DFT results

| compound | theory | smallest bond length between Ta of the adsorbate and N of the surface [angstrom] | shortest adsorbate-surface Ta-Ta bond length [angstrom] | internal Ta-F bond length of the adsorbate [angstrom] |
|---|---|---|---|---|
| TaF on N-terminated ε-TaN(10-11) | rev-vdW-DF2 | 1.99 | 2.85 | 1.90 |